formula  symmetry  method  result
RbP3O8  P-3  r2SCAN  theoretical density 3.26 g/cc; E_hull (compound itself excluded from the hull) 0 meV/atom; cohesive energy 5.06 eV atom⁻¹
Li2O  P63mc  HSE06  calculated minimum direct band gap 6.82 eV